With r2SCAN, we obtain for GaAs a density ρ of 5.28 g/cm^3, a ΔE vs. competing phases of -454 meV atom⁻¹ and an E_coh of 3.31 eV atom⁻¹. In experiments on it, the density is 5.32 g/cm³ (semi-insulating) and the cohesive energy is 3.35 eV per atom (Born-Haber cycle).

Calculations on ordered Zr₀.₂₅Ti₀.₇₅N (Cmmm) with r2SCAN yield a net magnetization of 0.00 μ_B/atom.

With r2SCAN, we obtain for YNi₄Ga₆ (P6̄m2) a density ρ of 7.74 g/cm^3, a ΔE vs. competing phases of 59 meV atom⁻¹, an E_coh of 4.08 eV atom⁻¹ and a density of states at the Fermi energy of 0.45 per eV per atom.

With r2SCAN, we obtain for orthorhombic perovskite LaGaO₃ a ΔHf of -2.97 eV atom⁻¹.

Calculations on bixbyite-type Fe₂O₃ (transition: Néel) with HSE06 fit to orders yield a Weiss temperature θ from exchange constants fitted to HSE06 spin-configuration energies of -640 K. Measurements on Fe2O3 (hematite, R-3c) find a Curie-Weiss temperature of -2940 K.

Calculations on KAs (P212121) with the RPA on a reaction (on r2SCAN's orbitals) yield a RPA reaction energy for release of solid As of 0.71 eV per As atom.

Calculations on MgAl₂GeN₄ (I4̄2m) with the Wannier-Mott model (on r2SCAN's masses and permittivity) (remark: by the Wannier-Mott model) yield a theoretical exciton binding energy included in the optical gap of 0.16 eV.

Calculations on Ni₂O(PO₄) (I4₁/amd) with r2SCAN yield a ΔHf of -1.71 eV atom⁻¹.